Calculated properties

At the PBEsol level, C1 Si5 Sn6 (Cm, no. 8) shows a density of states within about 0.4 eV of the Fermi level of 0.145 states/eV per atom.
According to HSE06, a neutral missing Na atom in Na1 S3 Tl1 (Cm, no. 8) (30-atom cell) has a computed widest gap near the Fermi level of 1.689 eV and a computed gap between filled and empty levels of 0.000 eV.
According to PBEsol+D3(BJ), a neutral missing Sn atom (site 5 of 5) in Mg3 O8 Sn5 (Pm, no. 6) (32-atom cell, from the pure elements) (remark: doubtful: it includes the strain energy of another functional's geometry) has a formation energy of 2.65 eV.
At the PBEsol level, IrCo2Pt (R-3m) shows a density of states within about 0.2 eV of the Fermi level of 1.418 states/eV per atom, a mean Fermi velocity of 3.145 10⁵ m/s, a spin polarisation near the Fermi level of -16.06 %, a shear modulus (Hill average) of 137.6 GPa, a Young's modulus (Hill average) of 349.6 GPa and an elastic constant C11 of 501.5 GPa.
According to LDA, Nb substituting for Ti in anatase (titanium dioxide) (under -1% of biaxial strain in the (001) plane, 25% Nb) (remark: doubtful) has a net spin moment of the cell of 0.064 μB and a largest spin moment on one atom of 0.018 μB.
At the r2SCAN level, neutral antisite Ti on the Ta sublattice in C1 Ta1 Ti1 (P3m1, no. 156) (27-atom cell) shows a density of states within about 0.4 eV of the Fermi level of 0.710 states/eV per atom.
At the WC level, ordered Na2Mg0.5Zn0.5Cl2Br2 (Immm, no. 71) (remark: doubtful) shows a hole mass (harmonic mean over directions) of 1.401 m_e.
At the r2SCAN level, a neutral missing Ca atom in Ag3 Ca2 Sc1 (P4/mmm, no. 123) (24-atom cell) shows a mean outward shift of the defect site's first shell of neighbours of -0.086 Å and a largest shift of a host atom of 0.422 Å.
At the PBEsol level, Al substituting for As (site 2 of 2) in La6GeAs3S2 (P-1) (1 in 9) shows a substitution energy of 3.67 eV.
According to PBEsol, a neutral missing B atom (site 2 of 2) in Al3 B2 P5 (R3m, no. 160) (30-atom cell) (remark: doubtful: the moment doesn't fit the electron count, so bands are partly filled on this k-mesh) has a computed gap between filled and empty levels of 0.000 eV.
According to PBEsol, a neutral missing U atom in Ni4 U1 Zn1 (F-43m, no. 216) (24-atom cell) has a density of states within about 0.4 eV of the Fermi level of 1.092 states/eV per atom.
At the r2SCAN level, Mn substituting for Fe in Fe1 Ir5 (P4/mmm, no. 123) (1 in 8) shows a density of states within about 0.4 eV of the Fermi level of 0.825 states/eV per atom, a spin polarisation near the Fermi level of -0.48 %, a net spin moment of the cell of 0.477 μB and a largest spin moment on one atom of 3.400 μB.
According to HSE06, the (010) Ba1 Cu2 Te2 surface (Pnma, no. 62) (8.8 Å film) has an ionization energy of 4.33 eV.
According to LDA, the (010) surface of Zr2PtGe (P21/m) (7.8 Å film) (remark: doubtful: it includes the strain energy of another functional's geometry) has a surface energy of 2.06 J/m2.
According to PET-MAD-S 1.6 (machine-learned potential), a neutral Zr vacancy (site 1 of 3) in Zr5C4N (C2/m) (30-atom cell, from the pure elements) has a formation energy of 9.02 eV.
According to BEEF-vdW, Ge substituting for Fe in Fe1 Ir3 (Pm-3m, no. 221) (1 in 8) has a density of states within about 0.4 eV of the Fermi level of 1.111 states/eV per atom, a spin polarisation near the Fermi level of 18.96 %, a net spin moment of the cell of 22.12 μB and a largest spin moment on one atom of 2.800 μB.